MoHCp(CO)3 adsorbed on Mo(110) precovered with 11.4 O per nm² (1.75 nm² cell) was studied in r2SCAN+rVV10//rev-vdW-DF2 (remark: the same calculation in rev-vdW-DF2 missed its lab check on clean surfaces; a bond is so stretched that an adsorbate may be little more than its pieces; it may split as it lands; an adsorbed state may be short-lived; the layer has a lower arrangement that the search missed), where its weakening of adsorption relative to the clean surface (positive if weaker) equals 2.60 eV.
Within optB88-vdW//rev-vdW-DF2, Ru(acac)2(CO)2 adsorbed on Ru(10-15) precovered with 5.9 NH per nm² (1.69 nm² cell, acac: acetylacetonate) (remark: the same calculation in rev-vdW-DF2 missed its lab check on clean surfaces; an adsorbed state may be short-lived; the search may have missed a lower arrangement of the layer) is found to have a weakening of adsorption relative to the clean surface (positive if weaker) of 1.15 eV.
CH2OH adsorbed on the (111) face of rhodium with an existing adlayer of 1.9 acac/nm² (1.57 nm² cell, acac: acetylacetonate) was studied in rev-vdW-DF2 (remark: this method missed its lab check on clean surfaces; the clean surface's cell may differ in width), where its weakening of adsorption relative to the clean surface (positive if weaker) equals -0.09 eV.
CHOH on EtCp-precovered Ir(111) (1.2 EtCp/nm²) (1.61 nm² cell) was studied in optB88-vdW//rev-vdW-DF2 (remark: the same calculation in rev-vdW-DF2 missed its lab check on clean surfaces; the clean surface's cell may differ in width), where its weakening of adsorption relative to the clean surface (positive if weaker) equals 0.11 eV.